| Crystal | Space group | System | Theory | Result |
|---|---|---|---|---|
| cadmium manganese telluride (CdMnTe2) | #8 | ε_biax = -0.75% in the (001) plane | PBEsol | longest Cd–X distance (X = first-shell neighbor) 2.808 Å; strain component in the direction normal to (001) 0.720 % |
| Cd5Zn5S2Te8 | Cm | -1% biaxial strain in the (100) plane | PBEsol | longest Cd–X distance (X = first-shell neighbor) 2.789 Å; strain component in the direction normal to (100) 0.745 % |
| magnesium cadmium oxide (Mg2CdO3) | #12 | ε_biax = +0.75% in the (100) plane | PBEsol | longest Cd–X distance (X = first-shell neighbor) 2.347 Å; strain component in the direction normal to (100) -0.621 % |
| cobalt cadmium boride (CoCdB2) | #38 | external pressure of 2.5 GPa | PBEsol | longest Cd–X distance (X = first-shell neighbor) 2.968 Å; volumetric change -1.763 % |
| CdZnSSe | Cm | +1.5% biaxial strain in the (010) plane | PBE | longest Cd–X distance (X = first-shell neighbor) 2.700 Å; strain component in the direction normal to (010) -1.306 % |
| cadmium manganese zinc telluride (CdMn2ZnTe4) | #8 | ε_biax = +1% in the (001) plane | PBEsol | longest Cd–X distance (X = first-shell neighbor) 2.820 Å; strain component in the direction normal to (001) -1.167 % |
| magnesium cadmium oxide (Mg3Cd2O5) | #71 | - | PBEsol | longest Cd–X distance (X = first-shell neighbor) 2.408 Å |
| Zn3CdSn2O8 | Pm | -3.6% uniaxial strain along [001] | PBEsol | longest Cd–X distance (X = first-shell neighbor) 2.296 Å; strain averaged over the two transverse directions 0.910 % |
| HgCdSeTe | Pmm2 | -1.5% biaxial strain in the (010) plane | r²SCAN | longest Cd–X distance (X = first-shell neighbor) 2.804 Å; strain component in the direction normal to (010) 1.462 % |
| magnesium cadmium tin oxide (MgCdSn2O4) | #6 | external pressure of 8 GPa | PBE+D3(BJ) | longest Cd–X distance (X = first-shell neighbor) 2.356 Å; volumetric change -11.68 % |
| Cd2TeSe | #8 | [010] axis strained uniaxially by +1.5% | r²SCAN | longest Cd–X distance (X = first-shell neighbor) 2.832 Å; strain averaged over the two transverse directions -0.549 % |
| CdPTe3 | C2/m | -3% biaxial strain in the (001) plane | PBE+D3(BJ) | longest Cd–X distance (X = first-shell neighbor) 2.976 Å; strain component in the direction normal to (001) 1.639 % |
| Hg3Cd3STe5 | #47 | external pressure of 3 GPa | r²SCAN | longest Cd–X distance (X = first-shell neighbor) 3.077 Å; volumetric change -4.646 % |
| cadmium telluride (CdTe5) | #53 | - | PBE+D3(BJ) | longest Cd–X distance (X = first-shell neighbor) 3.076 Å |
| Mg2Cd2S3Se | #65 | ε_biax = +2% in the (010) plane | PBE | longest Cd–X distance (X = first-shell neighbor) 2.776 Å; strain component in the direction normal to (010) -1.395 % |
| Mg2Cd2SeTe3 | Amm2 | - | PBE | longest Cd–X distance (X = first-shell neighbor) 2.858 Å |
| cadmium zinc telluride (CdZn3Te4) | #8 | ε_biax = -1.5% in the (001) plane | PBEsol | longest Cd–X distance (X = first-shell neighbor) 2.779 Å; strain component in the direction normal to (001) 1.515 % |
| BeCd4Se2Te3 | #8 | [001] axis strained uniaxially by -1% | r²SCAN | longest Cd–X distance (X = first-shell neighbor) 2.834 Å; strain averaged over the two transverse directions 0.397 % |
| beryllium cadmium oxide (Be3CdO4) | #6 | ε_biax = +1.5% in the (001) plane | PBEsol | longest Cd–X distance (X = first-shell neighbor) 2.192 Å; strain component in the direction normal to (001) -1.247 % |
| CaCdAsI | #25 | - | PBEsol | longest Cd–X distance (X = first-shell neighbor) 2.541 Å |
| cadmium antimonide (CdSb) | #61 | - | LDA | longest Cd–X distance (X = first-shell neighbor) 3.038 Å |
| cadmium zinc selenide (Cd3ZnSe4) | #8 | ε_biax = -2% in the (010) plane | PBEsol | longest Cd–X distance (X = first-shell neighbor) 2.634 Å; strain component in the direction normal to (010) 2.318 % |
| Cd4SSeTe2 | #6 | external pressure of 1 GPa | PBE | longest Cd–X distance (X = first-shell neighbor) 2.846 Å; volumetric change -2.315 % |
| CdHgSTe | P2 | +3% biaxial strain in the (100) plane | PBE | longest Cd–X distance (X = first-shell neighbor) 2.668 Å; strain component in the direction normal to (100) -2.292 % |
| Cd8S4Se3Te | #6 | [001] axis strained uniaxially by -1% | PBE | longest Cd–X distance (X = first-shell neighbor) 2.823 Å; strain averaged over the two transverse directions 0.309 % |
| Cd2Zn6SeS5Te2 | #35 | ε_biax = +2% in the (001) plane | PBE | longest Cd–X distance (X = first-shell neighbor) 2.653 Å; strain component in the direction normal to (001) -2.456 % |
| RbYCdN2 | P222 | -1.2% biaxial strain in the (100) plane | PBEsol | longest Cd–X distance (X = first-shell neighbor) 2.364 Å; strain component in the direction normal to (100) 0.174 % |
| Au-Cd compound Au3Cd2 | #12 | [010] axis strained uniaxially by +1% | PBEsol | longest Cd–X distance (X = first-shell neighbor) 3.031 Å; strain averaged over the two transverse directions -0.451 % |
| cadmium zinc tin oxide (CdZnSn4O10) | #38 | ε_biax = -2% in the (010) plane | r²SCAN | longest Cd–X distance (X = first-shell neighbor) 2.416 Å; strain component in the direction normal to (010) 2.029 % |
| CdCuZnTe3 | Imm2 | - | PBEsol | longest Cd–X distance (X = first-shell neighbor) 2.791 Å |
| cadmium gallium tin oxide (Cd3Ga2SnO8) | #8 | ε_biax = -2% in the (100) plane | PBE | longest Cd–X distance (X = first-shell neighbor) 2.863 Å; strain component in the direction normal to (100) 1.850 % |
| Cd4HgTe5 | Imm2 | +1.5% uniaxial strain along [100] | r²SCAN | longest Cd–X distance (X = first-shell neighbor) 2.849 Å; strain averaged over the two transverse directions -0.509 % |